DFT results

r2SCAN meta-GGA gives a (10-10)-oriented surface of Ti6BP2 [P-62m] (16.9-Å-thick slab) a calculated electronic band gap of 0.00 eV.
r2SCAN meta-GGA gives Pd7CuAu [Cm] a calculated electronic band gap of 0.00 eV.
r²SCAN+SOC predicts that a (010)-oriented surface of Hf4Zr2CN5 [C2/m] (14.5-Å-thick slab) has a calculated electronic band gap of 0.00 eV.
r2SCAN meta-GGA predicts that a slab model of the (010) surface of MgCdZnTe3 (thickness ≈ 9 Å, indices referred to the ordered cell, S substituted for the outermost Te) has a calculated electronic band gap of 1.92 eV.